rhombohedral Cu3NaS2 (R-3m, #166) | PBEsol | formation enthalpy -0.30 eV per atom
AuCd2InS4 (I-42m) | PBEsol | formation enthalpy -0.45 eV per atom
triclinic C6H12As2O8 (P-1, #2) | r²SCAN (remark: doubtful: it includes the strain energy of another functional's geometry) | formation enthalpy -0.62 eV per atom
rhombohedral AuK3S2 (R32, #155) | LDA | formation enthalpy -0.81 eV per atom
monoclinic Ag2Cr2S6Sn (C2, #5) | PBEsol | formation enthalpy -0.45 eV per atom
tetragonal Ir2RuZr (P4/mmm, #123) | PBEsol | formation enthalpy -0.56 eV per atom
orthorhombic AgCo2Ir2Ni (Amm2, #38) | BEEF-vdW (remark: doubtful: it includes the strain energy of another functional's geometry) | formation enthalpy 0.29 eV per atom
orthorhombic GeNi3S4 (Pmm2, #25) | N12 | formation enthalpy -0.26 eV per atom
monoclinic BiHg3I3 (Pm, #6) | PBEsol | formation enthalpy -0.28 eV per atom
orthorhombic La6Pb2Sn (Amm2, #38) | HSE06 | formation enthalpy -0.65 eV per atom
monoclinic Cl4CsCu4I2Rb (Pm, #6) | PET-MAD-S 1.6 (machine-learned potential) | formation enthalpy -1.10 eV per atom
tetragonal AgCuIn2Te4 (I-4, #82) | PET-OMat-S+D3(BJ) (machine-learned potential) | formation enthalpy -0.19 eV per atom
tetragonal P2Ru2Sc (I4/mmm, #139) | OFR2 | formation enthalpy -0.95 eV per atom
PbHg4SeTe4 (Imm2) | PET-OMat-S (machine-learned potential) | formation enthalpy -0.19 eV per atom
W2CoNi2Si4 (P3m1) | PBEsol | formation enthalpy -0.10 eV per atom
monoclinic C2F6Te (P2_1/m, #11) | SevenNet-0 (machine-learned potential) (remark: doubtful: it includes the strain energy of another functional's geometry) | formation enthalpy -1.25 eV per atom
monoclinic CuFe2Se4 (C2/m, #12) | PET-OMat-S (machine-learned potential) | formation enthalpy -0.19 eV per atom
tetragonal BCaGe2Ru2 (P4/mmm, #123) | LDA (remark: doubtful: it includes the strain energy of another functional's geometry) | formation enthalpy -0.47 eV per atom
cubic Ag3HSe (Pm-3m, #221) | RPA@r2SCAN | formation enthalpy 0.13 eV per atom
Hf5Ta (P-62m) | r2SCAN-L | formation enthalpy 0.08 eV per atom
tetragonal RuTi4Zn (P4/mmm, #123) | PBEsol | formation enthalpy -0.34 eV per atom
monoclinic Mo3SSe7Ti (Pm, #6) | OFR2 (remark: doubtful: it includes the strain energy of another functional's geometry) | formation enthalpy -0.82 eV per atom
Nb3Al2 (P4/mbm) | MS2 (remark: doubtful: it includes the strain energy of another functional's geometry) | formation enthalpy -0.28 eV per atom
TaNbO5 (Pmc21) | r²SCAN | formation enthalpy -2.93 eV per atom
cubic InNiSn (F-43m, #216) | RPA@r2SCAN | formation enthalpy -0.23 eV per atom
Sr2ZrTaO6 (Fm-3m) | HSE06 | formation enthalpy -3.14 eV per atom
Cd4MnPd5 (P4/mmm) | SevenNet-l3i5 (machine-learned potential) (remark: not the ground state) | formation enthalpy -0.36 eV per atom
triclinic Te4Ti2V (P-1, #2) | PET-OMat-S (machine-learned potential) | formation enthalpy -0.61 eV per atom
tetragonal GeRe8 (I4/mmm, #139) | LDA (remark: doubtful: it includes the strain energy of another functional's geometry) | formation enthalpy 0.12 eV per atom
CoNbO3 (R-3) | WC (remark: not the ground state; doubtful: it includes the strain energy of another functional's geometry) | formation enthalpy -1.82 eV per atom
tetragonal AuTe2Tl (I-42d, #122) | PBEsol | formation enthalpy -0.05 eV per atom
BaB2F8 (P-3m1) | r2SCAN+rVV10 | formation enthalpy -3.46 eV per atom